MACE-MPA-0 (machine-learned potential) gives ordered Sn0.375Ge0.625 [Cm] (remark: without LO-TO splitting) a highest phonon wavenumber at q = 0 (without LO–TO splitting) of 226 cm^-1.